Simulation summary

crystal & symmetry & theory & result \\
\hline
SrFeGe & P4/nmm & r²SCAN+rVV10 & formation energy per atom -0.33 eV atom⁻¹ \\
C22H32N4O4 & P-1 & r²SCAN+rVV10 & CB effective mass m_e* at 3° from the a* direction 1.2 mₑ; effective mass of electrons (2° from the normal to the a–c plane) 5.3 mₑ; effective electron mass at 3° to the c direction 13 mₑ \\
LaZn3As3 & P63/m & r²SCAN+rVV10 & electron effective mass m* 0.59 mₑ \\
Ba2AuScO6 & R-3m & r2SCAN meta-GGA & electric field gradient (EFG) V_zz at scandium nuclei -0.138 ×10²¹ V/m²; η_Q(Sc) 0.00; absolute value of the nuclear quadrupole coupling constant of scandium 0.736 MHz; maximum scandium nuclear quadrupole resonance (NQR) frequency 0.158 MHz \\
Ge(SO3)2 & P21/c & r2SCAN meta-GGA & G 33.6 GPa; modulus of elasticity 81.0 GPa; negative ratio of transverse to axial strain 0.21; calculated density 3.29 g/cm³; bulk modulus B 36.1 GPa; Ranganathan–Ostoja-Starzewski anisotropy index 5.9 \\
Ca3Ni3PdO8 & R-3m & r²SCAN+U & spacing between the uppermost valence band and the next one of like spin 0.00 eV \\
AgAu5Si & P4/mmm & r2SCAN meta-GGA & bare conduction-electron plasma energy E_p 7.28 eV; unscreened plasma energy (minimum over polarisation directions) 7.21 eV; Q_LSP (−ε′/ε″) at 633 nm 1.5; percentage of solar radiation absorbed by an opaque slab 24 %; fraction of daylight transmitted by a 10-nm-thick film 35 %; hyperbolic window width 0.00 eV \\
RhRuO4 & I41md & r2SCAN meta-GGA & imaginary dielectric function ε_2 (interband only) at 0.5 eV 31; imaginary dielectric function ε_2 (interband only) at 0.75 eV 20; imaginary dielectric function ε_2 (interband only) at 1 eV 18; imaginary dielectric function ε_2 (interband only) at 1.25 eV 20; imaginary dielectric function ε_2 (interband only) at 1.5 eV 13; imaginary dielectric function ε_2 (interband only) at 2 eV 7.8 \\